crystal; system; functional; remark; result
free pair of neutral beryllium and barium atoms; pair energy minus the sum of the isolated-atom energies, lowest state found; scalar-relativistic ωB97M-V; not checked against measurements; "interaction energy (0.9 Å apart) 85.77 eV; interaction energy (1 Å apart) 59.78 eV; interaction energy (1.1 Å apart) 41.75 eV; interaction energy (1.2 Å apart) 29.03 eV; interaction energy (1.3 Å apart) 20.27 eV; interaction energy (1.4 Å apart) 14.33 eV"
Σ25(710)[001] symmetric tilt GB in bcc W; -; RPBE; not checked against measurements; work of separation 5.47 J/m²